crystal  case  method  remark  luminescence band width at 0 K for capture of a hole by the defect with charge -1 [eV]
4H-SiC  substitutional ruthenium on the silicon site (RuSi), Si(h) site, total magnetization 0 μ_B (q = 0) and 1 μ_B (q = -1)  r²SCAN  such values missed their lab check  0.36